DFT results

Zr2VSi [I4/mmm] / r2SCAN / density 5.36 g/cm³ / energy above competing phases 310 meV/atom / cohesive energy 5.49 eV/atom / states at Fermi level 0.58 per eV per atom
Ba₂Mn₅N₅ [I4/m] / r2SCAN / density 5.66 g/cm³ / energy above competing phases 41 meV/atom / cohesive energy 4.32 eV/atom / states at Fermi level 0.40 per eV per atom
LaPd₆Si₃ [P4/mmm] / r2SCAN / density 8.10 g/cm³ / energy above competing phases 240 meV/atom / cohesive energy 4.83 eV/atom / states at Fermi level 0.49 per eV per atom
Al₃B [P2/m] / r2SCAN / density 2.77 g/cm³ / energy above competing phases 41 meV/atom / cohesive energy 4.22 eV/atom / states at Fermi level 0.28 per eV per atom